N on O's site in amorphous Ga-Zn oxide (Ga:Zn = 5:1) (at an O site originally bonded to Ga at 1.84 Å, Ga at 1.88 Å, Ga at 1.90 Å, Fermi level at the conduction band minimum, against ½N2 and ½O2) was studied in HISS (remark: a learned potential made the glass; not checked against measurements, and a related check on crystals missed; a single hole may be bound too weakly; one site in one model), where its formation energy (charge 0) equals 4.54 eV.
The O atom (of those within 4 Å) whose 1s level changes most at interstitial H (charge -1) in amorphous InGaZnO4 (cooled at 3 K/ps) was studied in HSE06 on r2SCAN geometries (remark: such values missed their lab check; a learned potential made the glass; most sites include a lasting rearrangement of the glass; most sites probably have a lower form), where its size of the quadrupole coupling C_Q of ¹⁷O (mean over the 5 sites where it's bonded to 1 In and 2 Ga) equals 5.31 MHz.
The N(O)–P(Si) complex in zircon-type HfSiO4 (charge -1, spin 1/2, about C1 symmetry, nucleus: O with 1 Si at 1.61 Å and 2 Hf at 2.18 to 2.19 Å, 2.19 Å from the atom with the most spin, the lower in isotropic coupling's size of 2 such) was studied in PBEsol on HSE06 geometries (remark: this charge is never the stable one; not a gapped ground state in this method; the sign means little, as η is near 1), where its quadrupole coupling eQVzz/h of ¹⁷O equals -2.50 MHz.
diffusion of O toward the bulk at the stepped Ir(211) surface (from the most stable adsorbed state of O to its most stable absorbed state at depth ≤ 2.15 Å, at 1.4 atoms/nm²) was studied in rev-vdW-DF2 (remark: this method missed its lab check; a lower route may have been missed; the saddle leads to a state with a displaced host atom), where its rate prefactor (300 °C) equals 4.6e+12 s⁻¹.